SiO₂/Si(110) stack, Si atom (bonded to 4 Si at 2.35 to 2.36 Å; 3.0 Å from the defect's centre; 6.5 Å into the Si from the interface) at interstitial H (charge +1; 7.6 Å into the Si from the interface) in a stack
functional: HSE06
remark: one small model of the interface
silicon partial atomic charge (IAO scheme, ground state): 0.00 e